Calculated properties

NaY2TaO6 in R3 by r2SCAN shifted to the HSE06 gap -> n(0) 1.90, high-frequency relative permittivity 3.61, n at 589 nm 1.93, zero-frequency electronic birefringence Δn(0) 0.035, Δn at 589 nm 0.038, Abbe's number 42